First-principles data

P4/nmm SnO(001) covered by P63/mcm Zr5Ge3(10-10) by r2SCAN+rVV10 (remark: this method failed a lab check: work of separation) -> work of separation 1.41 J/m²
Ru(0001)/Bi2O3(−101) interface by r2SCAN+rVV10 (remark: this method failed a lab check: a work of adhesion's change between two substrates) -> work of separation 1.48 J/m², work of adhesion (at most twice the metal's surface energy) 1.48 J/m², contact angle 123 degrees
CdZnGe2P4 in I-4, no. 82 by DFT-r2SCAN -> density 4.38 g/cm³, energy above competing phases 12 meV/atom, cohesive energy 3.20 eV/atom
HfSeS/MoSe2 heterobilayer by r2SCAN+rVV10 with HSE06 band edges (remark: this method failed a lab check: barrier for holes) -> hole barrier from the lower sheet into the upper 0.502 eV
La-Ga compound La3Ga8 in Immm, no. 71, (110)-oriented surface by DFT-r2SCAN -> surface energy 0.99 J/m2
Al(111)/NaF(001) interface by r2SCAN+rVV10 with HSE06 band edges -> electron barrier 2.58 eV
half-Heusler YPdBi by DFT-r2SCAN -> work of adhesion to sapphire(0001) by r2SCAN 1.13 J/m², energy of the interface with sapphire(0001) by r2SCAN 1.88 J/m², wetting ratio with sapphire(0001) by r2SCAN 0.50
P-43m Cu3VSe4(100) covered by I4mm BaSrTi2O6(110) [perovskite (100)] by r2SCAN+rVV10 -> shortest distance across 1.82 Å
P-6m2 InSe(0001) on I4/mmm Ba2ZnN2(101) by r2SCAN+rVV10 -> work of separation 0.442 J/m², shortest distance across 3.43 Å, interface dipole 2.86 eV
Fd-3m CoAl2O4(100) covered by Pm-3m ScPt3(100) by r2SCAN+rVV10 -> shortest distance across 1.93 Å, interface dipole -1.23 eV
Al0.75In0.25N/AlN grown on Al0.0625Ga0.9375N(0001) by HSE06 + spin-orbit coupling (remark: this method failed a lab check: barrier for holes) -> hole barrier from the first layer into the second 0.282 eV
Pnma Ca3SiO(001) covered by F-43m InSb(110) by r2SCAN+rVV10 -> work of separation 1.24 J/m², shortest distance across 2.75 Å, interface dipole 2.17 eV